{"formula": "amorphous Sn80Si12W8 oxide", "xc": "DFT-r2SCAN", "remark": "a learned potential made the glass", "static dielectric constant": 13.9}
{"formula": "amorphous Si58B42 oxynitride with 18% N", "xc": "r2SCAN with HSE06's shift", "remark": "a learned potential made the glass", "computed Tauc gap [eV]": 5.67, "refractive index at 633 nm": 1.558}
{"formula": "amorphous As₂₆Ge₂₂Se₅₂", "xc": "r2SCAN with HSE06's shift", "remark": "a learned potential made the glass; this method failed a lab check: Tauc gap, between like materials", "computed Tauc gap [eV]": 1.29}
{"formula": "amorphous 42.6Ta₂O₅–31.3Al₂O₃–26.1GeO₂ (mol%)", "xc": "DFT-r2SCAN", "remark": "a learned potential made the glass", "static dielectric constant": 10.9}